Calculations on an O atom (bonded to 1 In, 1 Ga and 1 Zn; 3.08 Å from the defect) at an O vacancy holding one H (charge -1; as H on metal; the missing O was bonded to 2 In, 1 Ga and 1 Zn; nearest metals In at 1.6 Å, In at 2.0 Å, Zn at 2.2 Å, Ga at 3.3 Å and Ga at 3.4 Å) in InGaZnO₄ with an amorphous structure with r2SCAN (remark: not checked against measurements; a learned potential made the glass; metals trap two of the electrons, and in HSE06 such forms are almost never as stable as charge +1; without the cell's charged background, about 0.2 eV higher per unit of positive charge; with the core hole its sign may differ) yield an initial-state contribution to the O 1s binding energy shift from the average over O atoms in the defect-free film of -0.62 eV and a defect-induced initial-state shift in the O 1s binding energy of the same atom of -0.13 eV.
With r2SCAN, we obtain for an O atom (bonded to 1 In and 3 Zn; 3.08 Å from the defect) at interstitial H (charge +1; as a hydroxyl; nearest metals Zn at 2.4 Å, Zn at 2.4 Å, In at 2.6 Å, Zn at 2.8 Å and Zn at 2.9 Å) in a-In–Ga–Zn–O with cation ratio In:Ga:Zn = 3:1:1 (remark: not checked against measurements; a learned potential made the glass; without the cell's charged background, about 0.2 eV higher per unit of positive charge; with the core hole its sign may differ) an initial-state contribution to the O 1s binding energy shift from the average over O atoms in the defect-free film of 0.07 eV and a defect-induced initial-state shift in the O 1s binding energy of the same atom of 0.25 eV.
Calculations on an O atom (neighbours Ga at 1.81 Å (which has 4 O), Zn at 1.94 Å (5 O), Zn at 2.10 Å (4 O); 3.42 Å from the defect) at interstitial H (charge -1; as H on metal; nearest metals Zn at 1.8 Å, In at 1.9 Å, Zn at 2.8 Å, Ga at 3.0 Å and Zn at 3.2 Å) in a-In–Ga–Zn–O with cation ratio In:Ga:Zn = 1:2:1 with r2SCAN (remark: not checked against measurements; a learned potential made the glass; usually not the lowest form at this charge; includes a lasting rearrangement of the glass; without the cell's charged background, about 0.2 eV higher per unit of positive charge; with the core hole its sign may differ) yield an initial-state contribution to the O 1s binding energy shift from the average over O atoms in the defect-free film of -0.80 eV and a defect-induced initial-state shift in the O 1s binding energy of the same atom of -0.43 eV.
Calculations on an O atom (bonded to 3 In and 1 Zn; 3.20 Å from the defect) at interstitial H (charge +1; as a hydroxyl; nearest metals In at 2.6 Å, In at 2.7 Å, Zn at 2.7 Å, Zn at 2.8 Å and Zn at 3.0 Å) in amorphous In-Ga-Zn oxide (In:Ga:Zn = 2:1:2) with r2SCAN (remark: not checked against measurements; a learned potential made the glass; without the cell's charged background, about 0.2 eV higher per unit of positive charge; with the core hole its sign may differ) yield an initial-state contribution to the O 1s binding energy shift from the average over O atoms in the defect-free film of 0.21 eV and a defect-induced initial-state shift in the O 1s binding energy of the same atom of 0.10 eV.